DFT-LDA run on Zr2TiSnS8 (No. 10), As_S (site 2 of 4), 1 in 16 finished: substitution energy = 2.58 eV
AM05 run on Y6NiI10 (No. 2), Ti_Y (site 1 of 3), 1 in 12 (remark: doubtful: it includes the strain energy of another functional's geometry) finished: substitution energy = 1.96 eV
GGA-PBEsol run on AgAuS2 (P-1), Zn substituting for Ag, 1 in 9 finished: substitution energy = -0.56 eV
r²SCAN run on A15 V3Pd, Co_V, 1 in 24 finished: substitution energy = 0.50 eV